[HSE06 hybrid DFT] tetragonal B3Be2Cu3S8 [P-4, No. 81]: ΔHf = -0.62 eV atom⁻¹
[r2SCAN meta-GGA] orthorhombic Be2Ga2Nb3Si2 [Immm, No. 71]: ΔHf = -0.46 eV atom⁻¹
[r2SCAN meta-GGA] AsP [Fm-3m]: ΔHf = 0.21 eV atom⁻¹
[r2SCAN meta-GGA] LaAuSc2Te6 [Cmc21]: ΔHf = -1.12 eV atom⁻¹